PBEsol+D3 run on HgSbP(11-20) surface (#156), 7.7 Å film finished: calculated smallest direct gap = 0.354 eV
PBEsol+DMFT run on Ti3C(010) surface (#71), 12.5 Å film finished: largest lasting moment of a d shell in the paramagnet = 0.171 μB, largest instantaneous moment of a d shell = 1.645 μB, mass enhancement of the quasiparticles = 1.186